{"formula": "Sr2CaUAs4", "sg": "P2/m", "xc": "r2SCAN+rVV10", "absolute value of the spin moment μS at the U site (SOC included) [μ_B]": 0.42}
{"formula": "Ag7In2Ga2", "sg": "No. 12", "xc": "DFT (r2SCAN)", "ħω_p [eV]": 5.65, "Fermi velocity vF (rms) [×10⁵ m/s]": 8.73, "product of resistivity and mean free path [×10⁻¹⁶ Ω m²]": 14.3, "lowest free-carrier plasma energy [eV]": 5.25, "maximum plasma energy ħω_p [eV]": 5.96, "product of bulk resistivity and mean free path (ρ0λ) along the optimal axis [×10⁻¹⁶ Ω m²]": 13.1}
{"formula": "Ba3Ge2Si", "sg": "No. 62", "xc": "DFT (r2SCAN)", "heat of formation [eV atom⁻¹]": -0.6}
{"formula": "Ni5Ga2Sn", "sg": "No. 139", "xc": "DFT (r2SCAN)", "partial DOS of Ni 3d states at EF per eV and Ni atom": 0.54, "partial DOS of Ga 4s states at EF per eV and Ga atom": 0.022, "partial DOS of Ga 4p states at EF per eV and Ga atom": 0.23, "partial DOS of Sn 5s states at EF per eV and Sn atom": 0.066, "partial DOS of Sn 5p states at EF per eV and Sn atom": 0.27}
{"formula": "Au8Ge", "sg": "I4/mmm", "xc": "DFT (r2SCAN)", "bulk modulus B [GPa]": 139}
{"formula": "Y6ZnSi2S14", "sg": "No. 143", "xc": "DFT (r2SCAN)", "electric field gradient Vzz at Zn [×10²¹ V/m²]": 0.132, "EFG asymmetry parameter η at the Zn site": 0.00, "magnitude of the Zn quadrupole coupling constant [MHz]": 0.390, "frequency of the uppermost Zn NQR line [MHz]": 0.117}
{"formula": "C13H12N2O4S2", "sg": "No. 2", "xc": "r2SCAN+rVV10", "average net Bader charge per C atom [e]": 0.36, "average net Bader charge per H atom [e]": 0.07, "average net Bader charge per O atom [e]": -1.06, "average net Bader charge per N atom [e]": -0.91, "average net Bader charge per S atom [e]": 0.25}
{"formula": "Ca3CoC4", "sg": "No. 12", "xc": "DFT (r2SCAN)", "heat of formation [eV atom⁻¹]": -0.1}